1. LuYOsAu in F-43m, #216: PBEsol lowest optical phonon frequency at Γ (imaginary shown as negative) 84.92 1/cm